DFT results

Formula, Space group, Case, Functional, "Longitudinal modulus, as AMSET was given it [GPa]"
PdSeS, P212121, "temperature: 900, bands: hse06, carriers: electrons, doping: 19", strained cells' stresses (r2SCAN+rVV10), 81
cubic lanthanum gold bismuth antimonide La3Au3Bi2Sb2, "I2_13, cubic", "temperature: 900, bands: hse06, carriers: holes, doping: 19", strained cells' stresses (r2SCAN), 125
monoclinic ordered MgSnAs0.5P1.5, "C2, monoclinic", -, strained cells' stresses (r2SCAN+rVV10), 99
In4Te2S, Pnnm, "temperature: 600, bands: hse06, carriers: holes, doping: 19", strained cells' stresses (r2SCAN+rVV10), 48
rhombohedral ordered Ga1.5Al0.5O3, "R3, rhombohedral", "temperature: 300, carriers: electrons, doping: 19", r2SCAN, 392
orthorhombic silver telluride AgTe, "Pbca, orthorhombic", "temperature: 600, bands: hse06, carriers: electrons, doping: 19", strained cells' stresses (r2SCAN+rVV10), 69
tetragonal silver magnesium tin telluride Ag2MgSnTe4, "I-4, tetragonal", "temperature: 900, bands: hse06, carriers: electrons, doping: 19", strained cells' stresses (r2SCAN+rVV10), 59
monoclinic InTl3TeSe3, "Cm, monoclinic", "temperature: 600, bands: hse06, carriers: electrons, doping: 19", strained cells' stresses (r2SCAN+rVV10), 49
Cd2Se3S, Pc, -, strained cells' stresses (r2SCAN+rVV10), 94
monoclinic Te5S, "C2, monoclinic", "temperature: 600, bands: hse06, carriers: electrons, doping: 19", strained cells' stresses (r2SCAN+rVV10), 42
monoclinic Sn2PbGeTe4, "Pm, monoclinic", -, strained cells' stresses (r2SCAN+rVV10), 47
tetragonal HgCu2SiTe4, "I-4, tetragonal", -, strained cells' stresses (r2SCAN), 84